{"compound": "Na2Tl3RuO6", "space_group": "C2/m, no. 12", "method": "DFT (r2SCAN)", "magnetisation [T]": 0.084, "spin polarisation at Fermi level [%]": 47}